Relaxed structures from a DFT study of N on O's site next to P on Si's site in HfSiO4 (I41/amd)

They can include metastable forms, forms that only their symmetry keeps from distorting, and reference structures, such as a clean host or a free molecule. Many lattices were held, and may come from another functional. Learned potentials proposed many of the starting structures, and made any amorphous part.

A supercell with the defect (30 Hf, 1 N, 119 O, 1 P and 29 Si atoms, charge -1, net moment 1 μB), relaxed in HSE06:
180
Lattice="9.8718 3.2906 8.9562 3.2906 -9.8718 -8.9562 -3.2906 9.8718 -8.9562" pbc="T T T"
O -0.008 0.433 -16.755
Si -0.006 1.644 -15.671
O 1.207 -1.643 -15.264
O 1.213 1.649 -14.596
Hf 3.289 1.639 -14.188
O 3.263 -0.418 -13.749
O 0.004 3.72 -13.1
Si 3.287 -1.645 -12.686
Hf 0.01 1.642 -12.691
O 4.514 1.643 -12.28
O 2.086 1.652 -12.278
O 2.018 -4.942 -12.248
O 2.082 -1.651 -11.591
O 4.514 -1.641 -11.617
Si 3.257 -4.939 -11.197
Si 3.298 1.644 -11.199
Hf 0.003 4.934 -11.191
O 0.018 0.428 -10.779
O 6.586 0.429 -10.812
O 0.013 2.86 -10.779
O 6.587 2.857 -10.79
O 3.271 -6.148 -10.102
O 3.276 -3.726 -10.108
O 3.294 0.428 -10.119
O 3.298 2.857 -10.12
Hf 3.292 -8.226 -9.702
Hf 3.291 -1.65 -9.703
Si 0.007 1.644 -9.702
Si 6.587 1.636 -9.715
Hf 3.293 4.94 -9.699
O 1.216 -1.652 -9.282
O 5.37 -1.639 -9.292
O -1.211 4.934 -9.291
O 1.213 4.94 -9.29
O 5.373 4.925 -9.291
O 5.367 -4.925 -8.62
O 1.22 1.644 -8.622
O 5.372 1.634 -8.636
O 7.798 1.632 -8.63
O -1.229 8.232 -8.636
Hf 3.29 -4.939 -8.219
Si 6.582 -1.644 -8.209
Hf 3.295 1.644 -8.213
Si 0 4.937 -8.204
Si 6.582 4.936 -8.203
O 3.288 -7.013 -7.794
O 3.293 -2.865 -7.801
O 3.292 -0.44 -7.803
O 3.289 3.714 -7.811
O 3.32 6.138 -7.82
O 6.582 -2.858 -7.129
O 6.58 -0.433 -7.127
O -0.005 3.715 -7.135
O 6.59 3.714 -7.135
O -0.013 6.15 -7.13
O 6.584 6.153 -7.126
Hf 6.583 -4.936 -6.723
Si 3.291 -1.652 -6.72
Hf 6.582 1.646 -6.721
Hf 0.004 1.651 -6.716
Si 3.292 4.932 -6.727
Hf 0.04 8.226 -6.708
O 2.083 -4.934 -6.308
O 4.507 -4.939 -6.306
O 2.08 1.624 -6.317
O 4.504 1.628 -6.319
O 8.655 1.638 -6.302
N 2.099 8.251 -6.295
O 4.511 8.258 -6.193
O 2.06 4.931 -5.679
O 4.522 4.93 -5.674
O 2.075 -1.659 -5.643
O 4.506 -1.66 -5.643
O 8.653 -1.643 -5.636
O 8.657 4.932 -5.632
Si 3.296 -4.94 -5.225
Hf 6.577 -1.646 -5.22
Si 3.292 1.615 -5.228
Si 9.875 1.643 -5.224
Hf 0.012 4.943 -5.207
Hf 6.567 4.932 -5.201
P 3.255 8.261 -5.247
O 6.584 -6.152 -4.815
O 6.58 -3.724 -4.813
O -0.002 0.43 -4.808
O 6.577 0.427 -4.811
O 6.59 2.849 -4.82
O -0.012 2.852 -4.821
O -0.038 7.013 -4.803
O 6.609 7.021 -4.813
O 3.292 0.386 -4.165
O 3.328 7.126 -4.19
O 3.32 9.445 -4.207
O 3.291 -3.729 -4.145
O 9.863 -3.719 -4.135
O 9.867 0.433 -4.135
O 3.286 2.789 -4.132
O 9.879 2.855 -4.14
Si 6.582 -4.939 -3.733
Hf 3.288 -1.652 -3.73
Hf 9.856 -1.642 -3.723
Si -0.005 1.648 -3.731
Si 6.582 1.644 -3.732
Hf 3.289 4.93 -3.75
Si 6.587 8.227 -3.727
O 5.36 -1.65 -3.321
O 1.208 -1.645 -3.321
O 7.78 -1.644 -3.318
O 1.138 4.932 -3.338
O 5.439 4.943 -3.337
O 7.844 4.933 -3.301
O 5.367 -4.941 -2.654
O 7.796 -4.94 -2.652
O 7.798 1.649 -2.652
O 1.201 1.639 -2.644
O 5.374 1.64 -2.647
O 5.373 8.233 -2.647
O 7.799 8.224 -2.644
Hf 3.289 1.662 -2.262
Hf 9.869 -4.927 -2.228
Si 6.569 -1.645 -2.231
Hf 9.871 1.644 -2.233
Si 6.612 4.938 -2.24
Hf 3.299 8.214 -2.236
O 3.278 -2.861 -1.832
O 9.833 -2.858 -1.803
O 3.278 -0.429 -1.84
O 9.835 -0.43 -1.804
O 3.29 3.709 -1.796
O 3.292 6.172 -1.813
O 6.569 -2.866 -1.164
O 6.571 -0.428 -1.159
O 6.601 6.151 -1.15
O 6.582 10.301 -1.16
O 6.597 3.728 -1.149
Si 3.272 -1.64 -0.758
Si 3.291 4.942 -0.752
Si 9.838 -1.643 -0.719
Hf 6.58 1.645 -0.747
Hf 6.587 8.226 -0.741
O 11.084 -4.931 -0.333
O 2.07 1.643 -0.333
O 4.507 1.639 -0.332
O 8.663 1.659 -0.335
O 4.505 8.234 -0.333
O 4.492 -1.643 0.309
O 11.073 -1.642 0.342
O 4.505 4.949 0.337
O 8.665 4.933 0.336
O 8.645 -1.645 0.391
Si 3.288 1.647 0.741
Hf 6.583 4.94 0.741
Hf 6.534 -1.642 0.786
Si 9.871 1.645 0.751
Hf 6.59 11.517 0.754
O 6.616 0.455 1.143
O 6.575 2.874 1.161
O 6.581 7.016 1.162
O 6.582 9.438 1.16
O 3.282 0.441 1.831
O 9.866 0.433 1.836
O 3.291 2.865 1.82
O 9.874 2.859 1.831
Si 6.584 1.655 2.234
Si 6.584 8.228 2.246
Hf 9.891 -1.648 2.257
O 5.366 4.944 2.654
O 7.793 4.94 2.652
O 5.371 1.659 3.316
O 7.796 1.664 3.32
O 7.791 8.223 3.329
Hf 9.876 1.649 3.733
Si 6.58 4.947 3.732
O 9.89 -0.426 4.154
O 6.582 3.73 4.812
Hf 6.583 1.673 5.209
O 8.655 1.644 5.634
O 8.65 4.942 6.304
Si 9.868 1.645 6.718
O 9.86 2.86 7.796
